DFT results

Compound; Space group; Functional; Computed band gap [eV]
ordered Cs0.5Rb0.5; Pm-3m; DFT (LDA); 0.00